| formula | space group | system | experiment | theory | remark | result |
|---|---|---|---|---|---|---|
| NbSi2 | #151 | vanadium substitutional on Nb, on 1 of 9 sublattice sites | - | r2SCAN | doubtful: it includes the strain energy of another functional's geometry | substitution energy 0.48 eV |
| ZnCaF4 | #88 | (001) surface, 11.0 Å thick layer | - | LDA | doubtful: it includes the strain energy of another functional's geometry | surface energy 0.69 J/m² |
| AlSb | F-43m | (110) surface, 6.6 Å film | electron affinity 3.65 eV (single crystal, (110) face, photoelectric threshold minus gap) | PW91 | - | electron affinity 4.87 eV |
| Si3Ge5 | P3m1 | P substituting for Ge (site 3 of 5), 20% P | - | PBEsol | doubtful | net spin moment of the cell 0.122 μB; largest spin moment on one atom 0.022 μB |
| AlSrGe | #187 | (11-20) surface, 6.4 Å thick layer | - | r2SCAN | doubtful | density of states within about 0.2 eV of the Fermi level 0.381 states/eV per atom |
| diopside (CaMgSi2O6) | C2/c | Cu substituting for Mg, 1 in 4 | - | PBEsol | - | net spin moment of the cell 1 μB; largest spin moment on one atom 0.658 μB |
| In2Ga2SSe3 | P3m1 | Co substituting for In (next to 1 Ga and 3 Se), 1 in 8 | - | PBE+D3(BJ) | - | lattice constant a 3.857 Å; lattice constant c 15.79 Å; mean distance from the doped site to its 4 nearest neighbours 2.342 Å; change in volume per atom -2.444 % |
| InSc4B2N7 | #8 | - | - | PBE | - | mean distance from B to its 6 nearest neighbours 2.023 Å |